Calculated properties

At the r²SCAN level, LaY2Mg3Ir3 (space group Amm2) shows a mean Bader charge (La) of 1.31 e, a mean Bader charge (Y) of 1.64 e, a mean Bader charge (Mg) of 1.46 e and a mean Bader charge (Ir) of -2.99 e. According to r²SCAN, BaCu₂Se₂ (barium copper selenide) (space group Fddd) has a mean Bader charge (Ba) of 1.42 e, a mean Bader charge (Cu) of 0.32 e and a mean Bader charge (Se) of -1.04 e. According to r2SCAN+rVV10, La₈Ge₃SbTe₄ (space group R3̄m) has a mean Bader charge (La) of 1.57 e, a mean Bader charge (Ge) of -1.88 e, a mean Bader charge (Sb) of -1.65 e and a mean Bader charge (Te) of -1.32 e. According to r²SCAN, the Ca-Pd-Al compound Ca₂Pd₂Al₃ (space group C2/m) has a mean Bader charge (Ca) of 1.36 e, a mean Bader charge (Pd) of -2.70 e and a mean Bader charge (Al) of 0.89 e. According to r²SCAN, the V-Mo-Al compound V₄MoAl (space group P4/mmm) has a mean Bader charge (V) of 0.25 e, a mean Bader charge (Mo) of -0.71 e and a mean Bader charge (Al) of -0.28 e. According to r²SCAN, Mg₃Hf₂TaN₆ (magnesium hafnium tantalum nitride) (space group C2/m) has a mean Bader charge (Mg) of 1.73 e, a mean Bader charge (Hf) of 2.31 e, a mean Bader charge (Ta) of 2.36 e and a mean Bader charge (N) of -2.03 e. According to r2SCAN+rVV10, suredaite (PbSnS₃) has a mean Bader charge (Pb) of 1.08 e, a mean Bader charge (Sn) of 1.69 e and a mean Bader charge (S) of -0.92 e. According to r2SCAN+U, Mg₁₄FeCrO₁₆ (magnesium iron chromium oxide) (space group Pmmm) has a mean Bader charge (Mg) of 1.74 e, a mean Bader charge (Fe) of 1.39 e, a mean Bader charge (Cr) of 1.42 e and a mean Bader charge (O) of -1.70 e.